First-principles data

1. YSc5N6 (yttrium scandium nitride) [P-3m1, no. 164], neutral Vac_Sc (site 2 of 3), pure-element reservoirs, 36-atom supercell: DFT-PBEsol ΔE_f 9.9 eV